A Ga atom (bonded to 5 O at 1.84 to 2.07 Å) in amorphous indium gallium zinc oxide with an atomic ratio of In:Ga:Zn = 1:4:1 (defect-free, quenched sample 3) was studied in r2SCAN (remark: such values missed their lab check; a learned potential made the glass; the sign means little, as η is near 1), where its ⁷¹Ga NMR quadrupolar coupling parameter C_Q equals -9.7 MHz and its η (EFG) equals 0.98. the reactant-side complex (gas-phase insertion, Ta(CH3)3Cl2 + SiHCl → Ta(SiHClCH3)(CH3)2Cl2) (singlet) was studied in ωB97M-V//ωB97X-D3(BJ) (remark: not checked against measurements), where its enthalpy change from the free reactants at 298 K equals -72.9 kJ/mol.